Calculated properties

Formula, System, Functional, Remark, Result
interstitial C at the coincidence interface of B20 CoSi(001) with bcc Ta(110), "one solute atom per 1.15 nm², matched at 6:15 surface cells, rotated by 1°, Ta strained by 2.7% and -3.2%", PBEsol, "the same calculation in r2SCAN missed its lab check; an idealized interface, with no sites tried inside the Ta; the interface was relaxed in a higher electronic state; the conductor would break within itself first", "free-surface minus interface segregation energy per solute atom (Rice-Wang, negative = embrittling), with the solute on the CoSi fracture surface 2.43 eV"
5-layer WSe2 with AbA BcB CaC AbA BcB stacking, "sites lettered from the bottom, anions in capitals", r2SCAN+rVV10, -, "fixed lattice constant (a = a_monolayer) 3.303 Å; Δφ (electrostatic potential in vacuum, above minus below) -194.0 mV; out-of-plane 2D polarization (positive upward) -1.718 pC/m"